{"compound": "sodium octafluorotantalate", "space_group": "C2/c", "system": "at 8 GPa", "method": "LMBJ", "computed band gap [eV]": 7.94}
{"compound": "GaNaTe2", "space_group": "P-4m2", "system": "+0.5% biaxial strain in the (001) plane", "method": "LDA", "remark": "doubtful: the gap is so narrow that the bands may be crossed or inverted", "computed band gap [eV]": 0.11}
{"compound": "GaCuCl4", "space_group": "I-4", "method": "HSE06", "computed band gap [eV]": 3.95}
{"compound": "NbTaSrBa3O9", "space_group": "P3m1", "system": "+3% biaxial strain in the (0001) plane", "method": "HLE17", "computed band gap [eV]": 3.18}